Calculated properties

r2SCAN meta-GGA predicts that 2H-SrNiO₃ (-3% strain applied along the [11̄00] axis) has a strain-induced change in total energy of 5.972 meV/atom and an applied uniaxial stress (σ > 0 for tension) of -5.459 GPa.